Computed values

Si(NH₂)F₂-N(SiH₃)₂ + HF reaction in water (Si–N bond breaking, silicon nitride cluster model), explicit solvation by 3 further H2O, 1 mol dm⁻³ etchant, by an associative mechanism by ωB97M-V/SMD//B3LYP-D4 (remark: this method missed its lab check; ωB97M-V's Si-N barriers are far below those from measured etch rates) → gas-phase ΔEel part of the activation Gibbs energy at 25 °C -26.9 kJ/mol, continuum solvation term of the activation Gibbs energy ΔG‡ at 25 °C 8.1 kJ/mol, ZPE part of the Gibbs barrier (25 °C) 4.0 kJ/mol, finite-temperature enthalpy correction to the Gibbs free energy barrier (without ZPVE) at 25 °C -1.7 kJ/mol, entropy term (-TΔS) of the free energy barrier at 25 °C 54.5 kJ/mol